DFT results

With BEEF-vdW, we obtain for ZrWS2Se2 (No. 156) (ε_biax = +0.8% in the (0001) plane) a mean atomic volume of 24 Å³/atom.
With hybrid DFT (HSE06), we obtain for MnCr2Ta (No. 216) a mean atomic volume of 13 Å³/atom.
Calculations on L12 AlPt3 with DFT (r2SCAN) yield a mean atomic volume of 15 Å³/atom.
With DFT (r2SCAN), we obtain for Al4FeMn3 (No. 123) (remark: doubtful: it relaxed to a cell whose proportions differ from the given one's by over 8%) a mean atomic volume of 13 Å³/atom.
With hybrid DFT (HSE06), we obtain for BaSr2CaSe4 (P2/m) (-3% uniaxial strain along [100]) a mean atomic volume of 31 Å³/atom.
Calculations on ZnPdSb2 (No. 164) with r2SCAN+SOC yield a mean atomic volume of 22 Å³/atom.
With MACE-MPA-0 (machine-learned potential), we obtain for Zn2Li2RbCsO4 (No. 21) (+1% uniaxial deformation along [001]) a mean atomic volume of 16 Å³/atom.
Calculations on NiMn3Lu2Ge4 (No. 21) with DFT (PBEsol) yield a mean atomic volume of 16 Å³/atom.
Calculations on Zr2Cd (I4/mmm) with DFT (LDA) yield a mean atomic volume of 21 Å³/atom.
With BEEF-vdW, we obtain for Sn2ZnCoO6 (No. 146) a mean atomic volume of 12 Å³/atom.
Calculations on PtSe (No. 160) (ε_biax = +2% in the (0001) plane) with DFT (PBEsol) yield a mean atomic volume of 19 Å³/atom.
With HISS, we obtain for BiSbNb2O8 (No. 8) a mean atomic volume of 14 Å³/atom.
With DFT (LDA), we obtain for VHfB4 (No. 47) (1/1 superlattice) a mean atomic volume of 9 Å³/atom.
Calculations on HgSiF6 (No. 148) with hybrid DFT (HSE06) yield a mean atomic volume of 14 Å³/atom.
With r2SCAN+rVV10, we obtain for kesterite SnAg2CdS4 a mean atomic volume of 24 Å³/atom.
Calculations on GaInAgMg (No. 8) with DFT (PBEsol) yield a mean atomic volume of 21 Å³/atom.